Simulation summary

We ran r²SCAN on Sr2MgZn3Al4 in P-4m2 and found that its ε_1 at 633 nm is -4.0 and its imaginary permittivity ε″ at 633 nm is 24. We ran r²SCAN on the V-Co-Ir compound V4CoIr4 in I4/mmm and found that its ε_1 at 633 nm is 12 and its imaginary permittivity ε″ at 633 nm is 46. We ran r²SCAN+rVV10 on Tl5TaSe6 (thallium tantalum selenide) in C2/m and found that its ε_1 at 633 nm is 8.3 and its imaginary permittivity ε″ at 633 nm is 12. When the Pd-Au-Bi compound Pd6AuBi2 in C2/m is calculated with r²SCAN, the ε_1 at 633 nm is -4.6 and the imaginary permittivity ε″ at 633 nm is 19. When the Ba-Pd-Al compound Ba3Pd2Al9 in Immm is calculated with r²SCAN, the ε_1 at 633 nm is 0.93 and the imaginary permittivity ε″ at 633 nm is 22. We ran r²SCAN on AgTa4S8 (silver tantalum sulfide) in P63/mmc and found that its ε_1 at 633 nm is 7.6 and its imaginary permittivity ε″ at 633 nm is 2.0. We ran r²SCAN on the Ca-Cu-Zn compound CaCu4Zn8 in I4/mmm and found that its ε_1 at 633 nm is -18 and its imaginary permittivity ε″ at 633 nm is 14. When Ti5CuSb3 in P63/mcm is calculated with r²SCAN, the ε_1 at 633 nm is -1.2 and the imaginary permittivity ε″ at 633 nm is 17. We ran r²SCAN on the Pt-Au compound PtAu4 in I4/m and found that its ε_1 at 633 nm is -4.7 and its imaginary permittivity ε″ at 633 nm is 14. We ran r²SCAN on Ba2AgAu6Ga in R-3m and found that its ε_1 at 633 nm is -2.3 and its imaginary permittivity ε″ at 633 nm is 16. When SrIr4Ge6 in I-42m is calculated with r²SCAN, the ε_1 at 633 nm is 20 and the imaginary permittivity ε″ at 633 nm is 11. When ordered BaPd3As0.5P0.5 in R-3m is calculated with r²SCAN, the ε_1 at 633 nm is 3.0 and the imaginary permittivity ε″ at 633 nm is 15. When Ti4Co7Ge6 in Im-3m is calculated with r²SCAN, the ε_1 at 633 nm is 6.5 and the imaginary permittivity ε″ at 633 nm is 26. When the Ir-Pd compound Ir3Pd in I4/mmm is calculated with r²SCAN, the ε_1 at 633 nm is -28 and the imaginary permittivity ε″ at 633 nm is 35. When BaLaRh in R-3m is calculated with r²SCAN+rVV10, the ε_1 at 633 nm is 2.1 and the imaginary permittivity ε″ at 633 nm is 13. When Sc2ZrAlO (scandium zirconium aluminum oxide) in P4/mmm is calculated with r²SCAN, the ε_1 at 633 nm is 4.2 and the imaginary permittivity ε″ at 633 nm is 30.